DFT results

| Formula | Space group | Case | Theory | Remark | Result |
|---|---|---|---|---|---|
| C16H13ClO2S | P-1 | self-trapped electron | r2SCAN+rVV10 | the carrier may be free | self-trapping energy 0.09 eV; E$_{c}$ − E$_{t}$ 0.24 eV; lattice distortion energy 0.15 eV |
| ordered Cd$_{0.2}$Zn$_{0.8}$Se | R3m, no. 160 | self-localized electron | DFT (r2SCAN) | no self-trapped carrier was found | self-trapping energy 0.00 eV |
| half-Heusler ScNiBi | F-43m | self-trapped electron | DFT (r2SCAN) | no self-trapped carrier was found | self-trapping energy 0.00 eV |
| Ca5Ge3O11 | P-1 | self-trapped electron | DFT (r2SCAN) | - | self-trapping energy 0.88 eV; E$_{c}$ − E$_{t}$ 3.10 eV; lattice distortion energy 2.22 eV |
| YOF | P2$_{1}$/c, no. 14 | self-localized electron | DFT (r2SCAN) | - | self-trapping energy 0.60 eV; E$_{c}$ − E$_{t}$ 2.20 eV; lattice distortion energy 1.60 eV |
| Mo$_{5}$Bi$_{14}$O$_{36}$ | C2, no. 5 | self-localized electron | DFT (r2SCAN) | - | self-trapping energy 0.77 eV; E$_{c}$ − E$_{t}$ 1.66 eV; lattice distortion energy 0.89 eV |
| ordered CdTe$_{0.75}$Se$_{0.25}$ | R3m, no. 160 | self-localized hole | r2SCAN+rVV10 | no self-trapped carrier was found | self-trapping energy 0.00 eV |
| Zn2GeSiP4 | I-4 | self-trapped hole | DFT (r2SCAN) | no self-trapped carrier was found | self-trapping energy 0.00 eV |
| BiYSe$_{3}$ | P2$_{1}$/m, no. 11 | self-localized hole | r2SCAN+rVV10 | no self-trapped carrier was found | self-trapping energy 0.00 eV |
| orthorhombic InAgS$_{2}$ | - | self-localized electron | DFT (r2SCAN) | no self-trapped carrier was found | self-trapping energy 0.00 eV |
| Ta2O3(TeO3)2 | P21/c | self-trapped electron | DFT (r2SCAN) | - | self-trapping energy 0.43 eV; E$_{c}$ − E$_{t}$ 2.08 eV; lattice distortion energy 1.65 eV; hopping energy barrier E$_{hop}$ 0.33 eV |
| TbKS$_{2}$ | R$\bar{3}$m, no. 166 | self-localized hole | r2SCAN+rVV10 | no self-trapped carrier was found | self-trapping energy 0.00 eV |